* MgO:Be (rock salt, 1 Be_Mg in 16 f.u.), (001) film clamped to the lattice of TiN, space group Cm, pseudocubic axes a ≤ b: LDA (remark: not checked against measurements; includes local shifts around the defects) average polar displacement of Mg along a 0.018 Å, mean polar off-centring of magnesium along the b axis 0.018 Å, site-averaged Mg polar displacement δ$_{c}$ 0.015 Å, ionic polarisation using formal charges 10.9 μC/cm2